Calculated properties

At the r2SCAN+U+rVV10 level, C12H24Ca2N6NiO24 (space group P-1) shows a nearest neighbours (O–H) of 0.97 Å, a nearest neighbours (C–H) of 1.08 Å, a nearest neighbours (O–N) of 1.23 Å, a nearest neighbours (C–O) of 1.26 Å, a nearest neighbours (C–N) of 1.33 Å and a nearest neighbours (Ni–N) of 2.03 Å.

At the DFT-r2SCAN level, CeSnOS2 (space group P4/nmm) shows a states at the Fermi level of 0.90 per eV per atom.

According to r2SCAN+U shifted to the HSE06 gap, Fe3F8·2H2O (space group P-1) has a refractive index at long wavelengths of 1.61, an electronic permittivity of 2.58, a refractive index at 589 nm of 1.55, a birefringence at long wavelengths of 0.140, a birefringence at 589 nm of 0.137 and an onset of direct absorption at 1 per μm of 1.34 eV.

According to DFT-r2SCAN, Ba8Ca3 (space group C2/m) has an electrons per atom (filled shells, Ba 5p) of 6.0 and a band centre from the Fermi level (filled shells, Ba 5p) of -14.72 eV.

At the DFT-r2SCAN level, Rb3TlOs2O8 (space group P-3m1) shows an energy above hull of 79 meV/atom, a cohesive energy of 4.44 eV/atom, a density of 5.69 g/cm³ and a formation energy with spin-orbit coupling of -1.335 eV/atom.

According to r2SCAN+rVV10, Rb4GeTcS6 (space group P1) has a distance to the next valence band of its spin of 0.22 eV.

At the r2SCAN+rVV10 level, Ba2Pt4InBi3 (space group P-4m2) shows an interband ε2 (3 eV) of 9.1 and an interband ε2 (5 eV) of 8.1.

At the DFT-r2SCAN level, LaYIn3 (space group Cmcm) shows a nearest neighbours (In–In) of 2.83 Å, a nearest neighbours (Y–In) of 3.19 Å and a nearest neighbours (La–In) of 3.43 Å.

At the r2SCAN+rVV10 level, Ba5AcS6 (space group C2/m) shows a permittivity at 633 nm (ε1) of 3.2 and a permittivity at 633 nm (ε2) of 0.10.

At the DFT-r2SCAN level, NbNi2Al3 (space group P4/mmm) (remark: metallic, and in good metals electrons carry most of the heat) shows an electronic thermal conductivity by Wiedemann Franz at 300 K of 57 W/(m K), a bulk over shear modulus of 1.92, a longitudinal sound speed of 6.87 km/s, a transverse sound speed of 3.81 km/s, a mean sound speed of 4.24 km/s, a Debye temperature of 533 K and a minimum lattice thermal conductivity of 1.4 W/(m K).

According to DFT-r2SCAN, PuPd6Hg (space group P4/mmm) has a volume of 16.8 Å³ per atom.

At the r2SCAN+rVV10 level, K2YSbSe4 (space group P2/m) shows an electrons per atom (filled shells, K 3p) of 6.0, a band centre from the valence band top (filled shells, K 3p) of -13.64 eV, an electrons per atom (filled shells, Y 4d) of 1.7, an electrons per atom (filled shells, Sb 5s) of 1.9, a band centre from the valence band top (filled shells, Sb 5s) of -7.84 eV and an electrons per atom (filled shells, Sb 5p) of 2.3.

At the DFT-r2SCAN level, Th2PuO6 (space group P-3m1) shows a nearest neighbours (Pu–O) of 2.35 Å and a nearest neighbours (Th–O) of 2.40 Å.

At the DFT-r2SCAN level, BaEuAu2 (space group Pmn21) shows a sizes of spin moments (with spin-orbit coupling, Eu) of 6.80 μB.

At the DFT-r2SCAN level, Ba2PbIrO6 (space group C2/m) shows an electrons per atom (filled shells, Ir 5d) of 6.1, a band centre from the valence band top (filled shells, Ir 5d) of -5.14 eV, an electrons per atom (filled shells, O 2p) of 5.0 and a band centre from the valence band top (filled shells, O 2p) of -2.99 eV.

According to DFT-r2SCAN, LaAuZnAl2 (space group I-4m2) has an interband ε2 (3 eV) of 9.9 and an interband ε2 (5 eV) of 7.2.